Computed values

Mg$_2$SeS(11$\bar{2}$0) slab [R3m]
functional: r2SCAN+rVV10
ionization energy: 6.45 eV

HfW$_7$(0 0 1) slab [P4/mmm]
functional: r²SCAN
surface energy: 3.72 J/m2

Y$_3$SiSe$_2$ [Immm], spin-orbit: if heavy
functional: phonons alone in r2SCAN, at 300 K
phonon-limited resistivity at 300 K in r2SCAN, with any correction for spin-orbit coupling: 19.38 μΩ cm
mean free path of electrons at 300 K in r2SCAN, with any correction for spin-orbit coupling: 11.9 nm

α-ZrSi [Pnma]
functional: r²SCAN
bulk modulus: 149 GPa

tetragonal DyRh₂Si₂(1 0 0) surface [No. 129]
functional: r²SCAN
work function: 4.18 eV

Sr$_5$Bi$_3$ [P6$_3$/mcm]
functional: r2SCAN+rVV10
net moment: 0.12 μB/atom

AgZnGaSe3 [C2221], temperature: 900, bands: hse06, carriers: electrons, doping: 19
functional: strained cells' levels (r2SCAN, without spin-orbit coupling)
electrons' deformation potential: 5.9 eV

LiBC [I4/mcm]
functional: HSE06
volume: 8.8 Å³/atom